DFT results

At the hybrid DFT (HSE06) level, ordered Al0.75In1.25O3 (Imm2) shows a computed band gap Eg of 2.70 eV.

At the MS-B86bl level, ScNiAlN (P4/nmm) (remark: doubtful: it includes the strain energy of another functional's geometry) shows an E_form of -0.90 eV atom⁻¹.

At the DFT (r2SCAN) level, Mg-site Mo in chalcopyrite magnesium germanium diarsenide (1 in 8) shows a cell length a of 5.897 angstrom, a lattice parameter c of 11.30 angstrom, an average nearest-neighbor distance at the 4-coordinate dopant site of 2.445 angstrom and a change in cell volume per atom of -0.445 %.

According to DFT (r2SCAN), Fe2NiB2 (Immm) (remark: doubtful: it includes the strain energy of another functional's geometry) has a mixing energy relative to Fe3B2 and Ni3B2 in the Immm structure of -35.12 meV per atom.

According to r²SCAN+SOC, an orthorhombic perovskite zinc metagermanate(100) slab (10.1 Å film) has a computed band gap Eg of 2.21 eV.

At the DFT-PBEsol level, ordered Ta0.75Nb0.25Ru3 (Im-3m) shows an E_form of -0.17 eV atom⁻¹.

According to DFT-PBEsol, Sr2NiCu3Si2 (P3m1) has an E_form of -0.36 eV atom⁻¹.

According to hybrid DFT (HSE06), the (100) surface of Sr2ScO3F (P4/nmm) (4.0 Å film) has a surface energy σ of 0.73 J/m^2.

According to DFT (r2SCAN), Mn substituting for Mo in Ti2MoPd (P4/mmm) (1 in 8) has a substitutional energy of 0.21 eV.

According to DFT-PBEsol, a neutral P vacancy in LaCo2BP (I4mm) (25-atom cell, from the pure elements) has a ΔEf of 3.68 eV.

According to DFT (r2SCAN), a neutral Sb vacancy (site 2 of 3) in B6P2AsSb3 (P3m1) (48-atom cell) has an average nearest-neighbor outward relaxation at the defect site of 0.268 angstrom and a largest displacement of a host atom of 0.294 angstrom.

According to DFT (r2SCAN), an Y2PdGe(010) slab (P21/m) (12.8 Å film) has a DOS near EF (about ±0.2 eV) of 0.324 states/eV per atom.

According to hybrid DFT (HSE06), NbPt8 (I4/mmm) has a DOS near EF (about ±0.2 eV) of 0.673 states/eV per atom.

According to DFT (LDA), a freestanding sheet of SnZnSSe (R3m) (2 layers) has an energy of cleavage of 0.38 J/m^2.

According to HISS, a NiCuAl3(11-20) slab (R3m) (4.2 Å film) has a work function Φ of 4.43 eV.

According to DFT (LDA), Ge substituting for Bi in KP2BiSe6 (P21) (1 in 4) (remark: doubtful: it includes the strain energy of another functional's geometry) has a substitutional energy of 1.54 eV.

According to HSE12s, the (110) surface of CsH2N (P21/m) (9.6 Å film) has an ionization potential of 3.69 eV.

At the PBEsol+D3(BJ) level, a freestanding sheet of ordered In0.5Ga0.5Se (Pmm2) (2 layers) shows an ionization potential of 5.58 eV.

According to hybrid DFT (HSE06), the (110) surface of MnPd8 (I4/mmm) (11.6 Å film) has a magnetic moment of 0.81 μB/atom.

At the optB88-vdW level, a neutral Se-on-Te antisite defect in Pt3S2Se2Te2 (C2/m) (27-atom cell) shows a DOS near EF (about ±0.4 eV) of 0.241 states/eV per atom.

At the DFT (r2SCAN) level, a neutral Mo vacancy (site 2 of 2) in TiTaMo4 (Cmmm) (36-atom cell) shows a DOS near EF (about ±0.4 eV) of 0.698 states/eV per atom.

According to DFT-PBEsol, S-site P (site 3 of 4) in ordered Hg0.25Zn0.75S (Pm) (1 in 16) has a substitutional energy of 2.31 eV.

According to DFT (LDA), VS2H (R3m) has a computed band gap Eg of 0.79 eV.

According to HSE12s, the (110) surface of LaBiO2Se (P21/m) (10.3 Å film) has an EA of 2.77 eV.

According to DFT (r2SCAN), the (100) surface of Ta10W (C2/m) (11.7 Å film) has a surface energy σ of 2.91 J/m^2.

According to r²SCAN+SOC, a La2Rh2In(100) slab (P4/mbm) (3.8 Å film) has a DOS near EF (about ±0.2 eV) of 0.683 states/eV per atom.

At the r²SCAN+SOC level, Al substituting for Ge (site 3 of 3) in Ca2TaPt3Ge4 (C222) (1 in 12) (remark: doubtful: it includes the strain energy of another functional's geometry) shows a substitutional energy of 0.59 eV.

At the PET-OMat-S (machine-learned potential) level, Ge-site Pb in spinel magnesium orthogermanate (1 in 8) shows a substitutional energy of 3.03 eV.

According to hybrid DFT (HSE06), the (110) surface of MgSc3Pd2 (P4/mmm) (9.5 Å film) (remark: doubtful: it includes the strain energy of another functional's geometry) has a surface energy σ of 1.24 J/m^2.

According to hybrid DFT (HSE06), S-site Cl in KScS2 (R-3m) (1 in 14) has a computed largest energy gap near the Fermi level of 2.957 eV and a computed energy gap between occupied and unoccupied states of 0.000 eV.

According to rSCAN, InAu3 (Fm-3m) has a DOS near EF (about ±0.4 eV) of 0.269 states/eV per atom.

At the HSE12 level, a RuPdGeSi(100) slab (Pmn21) (9.4 Å film) shows a work function Φ of 4.70 eV.